First-principles data

## In3 Sb1 Se2 (Immm), at 0.5 GPa
GGA-PBEsol results
lowest zone-center optical phonon frequency (negative if imaginary): 42.48 1/cm